First-principles data

crystal, space group, system, theory, remark, result
TeO3, R-3c, "Zr substituting for Te, 1 in 8", vdW-DF-cx, doubtful: it includes the strain energy of another functional's geometry, ΔE_sub -4.1 eV
GeS2 (germanium(IV) sulfide), P42/nmc, "Ta substituting for Ge, 1 in 8", TASK, -, computed HOMO-LUMO gap 0.000 eV
Mo1 Si4 Ti3, Cmc21, "(0 1 0) face, 9.9 Å film", PBEsol, -, work function 4.3 eV
Hf5 N4, R-3m, "Ta substituting for Hf (site 1 of 3), 1 in 20", r2SCAN, "doubtful: the average over energy may be far from the value at the Fermi level itself, and can even change the other way", average DOS within approximately ±0.4 eV of the Fermi level 0.402 states/eV per atom
NaPb2O6I, P21/c, "N substituting for O (site 3 of 3), 1 in 24", HSE06, -, computed max. energy gap near EF 2.148 eV; computed HOMO-LUMO gap 2.148 eV; net spin magnetization integrated over the cell 1 μ_B; largest on-site spin moment 0.697 μ_B
GeSe2 (germanium(IV) selenide), I-42d, "neutral Se-on-Ge antisite, 30-atom cell, Ge-rich", PET-OMat-S (machine-learned potential), -, defect formation enthalpy ΔHf 2.5 eV
wolframite-type MgMoO4, P2/c, "Pb substituting for Mo, 1 in 4", r2SCAN+rVV10, -, net spin magnetization integrated over the cell 2 μ_B; largest on-site spin moment 0.758 μ_B
Cl6 Fr2 Pt1, Fm-3m, "I substituting for Cl, 1 in 24", r2SCAN, -, lattice parameter a 10.55 angstrom; average distance from the impurity site to its closest neighbour 2.642 angstrom; change in average atomic volume 1.833 %
Y5SnS4, I4/m, -, PBEsol, -, average DOS within approximately ±0.2 eV of the Fermi level 0.388 states/eV per atom; GH 49.73 GPa; Young's modulus (Voigt–Reuss–Hill average) 125.5 GPa; second-order elastic constant C11 194.5 GPa; second-order elastic constant C12 49.27 GPa; second-order elastic constant C13 21.79 GPa
In6Sn7, R-3m, -, MACE-MPA-0 (machine-learned potential), without LO-TO splitting, highest optical phonon frequency at Γ 133 cm-1
MnSnSe4, P2/m, -, LDA, doubtful: it includes the strain energy of another functional's geometry, E_form -0.3 eV atom⁻¹
orthorhombic copper monoselenide, -, "Br substituting for Se (4-fold site), 1 in 18", MS-PBEl, doubtful: it includes the strain energy of another functional's geometry, ΔE_sub 0.3 eV
La1 Mn1 P2 Ru1, I-4m2, -, optB86b-vdW, -, average DOS within approximately ±0.4 eV of the Fermi level 0.721 states/eV per atom
HfTi3P2, I4mm, "neutral Hf vacancy, 30-atom cell, from the pure elements", HSE06, doubtful: it includes the strain energy of another functional's geometry, defect formation enthalpy ΔHf 4.0 eV
Mg2 S1 Te1, I-42d, -, MS1, -, E_form -1.2 eV atom⁻¹
ZrAuCu, P-6m2, "Li substituting for Cu, 1 in 12", r2SCAN, -, lattice parameter a 4.473 angstrom; c-axis lattice parameter 2.941 angstrom; mean dopant–neighbour distance over the 11 closest atoms 2.885 angstrom; change in average atomic volume 0.258 %
NiB (nickel monoboride), C2/c, "neutral H interstitial, 32-atom cell", r2SCAN+rVV10, -, average DOS within approximately ±0.4 eV of the Fermi level 0.428 states/eV per atom
RbCaCO3F, P-6m2, -, r2SCAN+D3(BJ)-ATM, -, E_form -2.6 eV atom⁻¹
Al5 Ru6 Ti1, I4/mmm, "neutral Ru vacancy defect (next to 6 Al and 2 Ti), 24-atom cell", r2SCAN, -, average displacement of first-nearest-neighbor atoms away from the defect site 0.000 angstrom; max. displacement of host atoms 0.035 angstrom
Ti3AlC2 (titanium aluminium carbide 312), P63/mmc, "Pb substituting for Ti (6-fold site), 1 in 24", LDA, doubtful: it includes the strain energy of another functional's geometry, ΔE_sub 8.6 eV
Al1 Cr4, I4/m, "(1 1 0) face, 18.1 Å film", HSE06, -, work function 4.0 eV
La1 Pd6 Te2, I4mm, "(1 0 0) face, 4.1 Å film", PBEsol, -, average DOS within approximately ±0.2 eV of the Fermi level 0.611 states/eV per atom
Al2 In1 N1 P2, Imm2, -, SevenNet-0 (machine-learned potential), -, GH 31.88 GPa; Young's modulus (Voigt–Reuss–Hill average) 85.37 GPa; Poisson's ratio (Voigt–Reuss–Hill average) 0.339; empirically estimated Vickers hardness 4.813 GPa; vL (polycrystal) 6.019 km/s; vt (polycrystal) 2.970 km/s
Ir4 Ni1, C2/m, -, PBEsol, -, volume per atom 13 Å³ per atom